DFT results

Crystal	System	Functional	Remark	Result
gas-phase reaction Al(CH3CH(CH3)O)(CH3)2 + SiH(OSiH3)3 → Al(Si(OSiH3)3)(CH3)2 + CH3CH(CH3)OH	second reactant: a molecular model of a hydride; surface modeled: silica	ωB97X-D3(BJ)	the new group bends back onto the metal, which a surface may not allow	Al-Si bond length in the first product (bond formed by the reaction) 2.45 Å; Al–Si Mayer bond order in the first product (new bond) 0.83; Hirshfeld stockholder charge on the first product's aluminum atom 0.43 e
gas-phase reaction Al(CH3)3 + Si(OH)3(Si(OH)3) → Al(Si(OH)3)(CH3)2 + Si(OH)3(CH3)	second reactant: a molecular model of an oxygen vacancy, which is an Si-Si bond; surface modeled: silica	ωB97X-D3(BJ)	-	Al-Si bond length in the first product (bond formed by the reaction) 2.45 Å; Al–Si Mayer bond order in the first product (new bond) 0.88; Hirshfeld stockholder charge on the first product's aluminum atom 0.51 e; Si-C distance (new bond, second product) 1.85 Å; Si–C Mayer bond order in the second product (new bond) 1.15; Hirshfeld (stockholder) charge on the second product's Si atom 0.52 e
gaseous Al(SiCl3)Cl2⁺	doublet, rearranged, cation of: dichloro(trichlorosilyl)aluminium	ωB97X-D3(BJ)	-	Al–Si distance 3.489 Å; smallest Al–Cl separation 2.021 Å
gaseous Al(SiMe3)Cl2	name: dichloro(trimethylsilyl)aluminium	ωB97X-D3(BJ)	-	Al–Si distance 2.427 Å; Al–Cl distance (center to ligand) 2.099 Å; angle between two Al–Cl bonds 115 °; smallest Cl–Al–Si bond angle 122 °; largest Cl–Al–Si bond angle 123 °
gaseous Al(SiH3)Cl2⁺	doublet, cation of: dichloro(silyl)aluminium	ωB97X-D3(BJ)	-	Al–Si distance 2.764 Å; Al–Cl distance (center to ligand) 2.027 Å; angle between two Al–Cl bonds 146 °; angle between the Al–Cl and Al–Si bonds 107 °
gaseous Al(SiMe3)Cl2⁻	doublet, anion of: dichloro(trimethylsilyl)aluminium	ωB97X-D3(BJ)	-	Al–Si distance 2.454 Å; Al–Cl distance (center to ligand) 2.217 Å; angle between two Al–Cl bonds 107 °; angle between the Al–Cl and Al–Si bonds 106 °